Calculated properties

We ran PBEsol on rescaled r2SCAN geometries on fluorine trapped by the aluminum vacancy in purple gold (AuAl₂) [Fm3̄m, #225] (1 Al in the F coordination shell, counting Al vacancy formation relative to pure Al, F supplied by HF with loss of H₂) (remark: not checked against measurements) and found that its solution energy without ZPE correction is 2.19 eV.
When one Ne atom in hydrogenated amorphous silicon carbide (a-SiC:H, 42 at.% H, Si₄₀C₄₄H₆₀ cell) (lowest-energy site in one cell, centered 2.41 Å from the nearest atom of the pristine glass, shortest contact Ne–H 2.45 Å) is calculated with r2SCAN on r2SCAN+rVV10 geometries (remark: not checked against measurements; the glass is a bond-switching model), the gas insertion energy E_ins (w.r.t. the free gas, negative for binding) is -0.04 eV.
We ran PBE0-D3(BJ) on r2SCAN+rVV10 geometries on one triplet O2 molecule in amorphous SiO2 with one OH group to six Si (modelled as Si36O75H6) (at one cell's lowest site, centred 2.93 Å from the nearest atom of the undisturbed glass, closest contact O to H 2.77 Å) (remark: not checked against measurements; the glass is a bond-switching model; the search can miss sites where the gas takes an electron or reacts) and found that its gas insertion energy E_ins (w.r.t. the free gas, negative for binding) is -0.14 eV.
When ruthenium substituting for tantalum in tantalum monocarbide (TaC) [Fm3̄m, #225] is calculated with RPBE on r2SCAN geometries (remark: not checked against measurements), the Ru impurity formation energy, referenced to bulk Ru and bulk Ta is 3.11 eV.
When an extra Ru atom in amorphous TiO2 (charge +2, Fermi level at mid-gap, mean over cells' lowest sites) is calculated with r2SCAN (remark: not checked against measurements; a learned potential made the glass), the solution energy relative to bulk Ru is -0.15 eV and the E_sol vs. isolated Ru atom is -6.42 eV.
When interstitial Ta in HfN [Fm-3m] is calculated with r2SCAN (remark: not checked against measurements), the solution energy of Ta relative to bulk Ta is 11.63 eV.
We ran PBE0-D3(BJ) on r2SCAN+rVV10 geometries on one Cl2 molecule in non-crystalline Si₄O₅N₂ (lowest-energy site in one cell, centered 2.55 Å from the nearest atom of the pristine glass, shortest contact Cl–O 2.80 Å) (remark: not checked against measurements; a learned potential made the glass; for the intact gas, which may also react with the glass) and found that its gas insertion energy E_ins (w.r.t. the free gas, negative for binding) is 0.06 eV.
When tantalum substituting for titanium in titanium trialuminide (TiAl₃) [I4/mmm, #139] is calculated with PBEsol on r2SCAN geometries (remark: not checked against measurements), the Ta impurity formation energy, referenced to bulk Ta and bulk Ti is 0.25 eV.
When carbon trapped by the scandium vacancy in scandium trialuminide (Al₃Sc) [Pm3̄m, #221] (C with 4 Al and 1 Sc neighbors, including vacancy formation, C and Sc chemical potentials from diamond and pure Sc) is calculated with PBEsol on rescaled r2SCAN geometries (remark: not checked against measurements; a site further from the vacancy may bind it more), the solution energy without ZPE correction is 3.75 eV.
When one Kr atom in amorphous SiO2 of ordinary density, built by bond switching (at one cell's lowest site, centred 3.2 Å from the nearest atom of the undisturbed glass, closest contact Kr to O 3.24 Å) is calculated with PBE0-D3(BJ) on r2SCAN+rVV10 geometries (remark: not checked against measurements; the glass is a bond-switching model), the gas insertion energy E_ins (w.r.t. the free gas, negative for binding) is -0.28 eV.
When interstitial La in amorphous Ru₅₀Ta₅₀ (relaxation started from the biggest holes in the network, averaged over sites) is calculated with RPBE on r2SCAN geometries (remark: not checked against measurements; a learned potential made the glass), the solution energy relative to bulk La is 1.68 eV.
When silicon substituting for titanium in titanium diboride (TiB₂) [P6/mmm, #191] (chemical potentials bounded by the elemental phases or spontaneous vacancy formation, competing compounds not considered) is calculated with RPBE on r2SCAN geometries (remark: not checked against measurements; may not be converged with the cell's size), the solution energy of Si under Ti-rich conditions, relative to bulk Si is 5.88 eV and the solution energy of Si under B-rich conditions, relative to bulk Si is 2.77 eV.
We ran r2SCAN on an extra Cu atom in organosilicate glass (SiCOH) with CH2 as a quarter of its bridges (charge +1, Fermi level at mid-gap, mean over cells' lowest sites) (remark: not checked against measurements; the glass is a bond-switching model) and found that its solution energy relative to bulk Cu is 2.54 eV and its E_sol vs. isolated Cu atom is -1.36 eV.
When W on Mo's site in Mo2N [I41/amd] is calculated with r2SCAN (remark: not checked against measurements; the host's order may not be its lowest; the perfect host can distort, which makes this less sure; may not be converged with the cell's size), the W impurity formation energy, referenced to bulk W and bulk Mo is -0.14 eV.
When the silicon interstitial in tungsten monocarbide (WC) [P6̄m2, #187] is calculated with r2SCAN (remark: not checked against measurements), the solution energy of Si relative to bulk Si is 5.55 eV.
When one Ar atom in amorphous ZrO2 (at one cell's lowest site, centred 2.13 Å from the nearest atom of the undisturbed glass, closest contact Ar to O 2.62 Å) is calculated with r2SCAN on r2SCAN+rVV10 geometries (remark: not checked against measurements; a learned potential made the glass), the gas insertion energy E_ins (w.r.t. the free gas, negative for binding) is 1.63 eV.